Simulation summary

CuSc2ZrO (P4/mmm, No. 123) by HISS (remark: without LO-TO splitting) → highest-frequency Γ mode without LO–TO splitting 546 cm-1
AlGaSe5 (I-4), at 1 GPa by DFT-PBEsol (remark: without LO-TO splitting) → highest-frequency Γ mode without LO–TO splitting 373 cm-1
Cs2Al2As2S (C2/m, No. 12) by DFT (LDA) (remark: without LO-TO splitting) → highest-frequency Γ mode without LO–TO splitting 417 cm-1
Mo3WO12 (P1, No. 1), +3% isotropic strain within the (001) plane by DFT-r2SCAN (remark: without LO-TO splitting) → highest-frequency Γ mode without LO–TO splitting 1038 cm-1